formula  symmetry  system  functional  net magnetic moment μ [μ_B/atom]
CrPt4Ni3  I4/mmm, tetragonal  -1.2% uniaxial strain parallel to [001]  HISS  0.96
RbFeGaF6  P312, trigonal  -  PBEsol+SOC  0.44